Simulation summary

We ran PBE on a neutral tantalum-on-silver antisite defect (TaAg) in AgTaO$_{3}$ (space group No. 167) (pure-element reservoirs, 30-atom supercell) and found that its formation energy is 0.45 eV. We ran PET-OMat-S (machine-learned potential) on a neutral Ta-on-Si antisite (site 1 of 3) in TaSiC2 (space group P3m1) (36-atom cell, from the pure elements) and found that its formation energy is 0.04 eV.